Simulation summary

When a Cl atom (in Cl3Si; bonded to Si; Cl-Si 1.98 Å; one of 2 alike) of reacted SiCl4 (split into Cl3Si (on F) and Cl (on Al)) on AlN(0001), with three F for every four top Al atoms (coverage 1.00 per nm²) is calculated with PBEsol ΔSCF on r2SCAN+rVV10 geometries (remark: not checked against measurements; the slab has an unscreened polarization field; other products may be lower), the chemical shift ΔEb of the chlorine 2p3/2 binding energy relative to chlorine bonded to silicon in SiCl4 vapour is 0.11 eV.

When a parallel-aligned WS2 bilayer undergoing in-plane interlayer translation from AbA BcB to AbA CaC registry (at +1% biaxial strain, sites lettered from the bottom, anions in capitals) is calculated with LDA (remark: not checked against measurements; the LDA lacks long-range dispersion), the interlayer binding energy Eb is 12.27 meV/Å².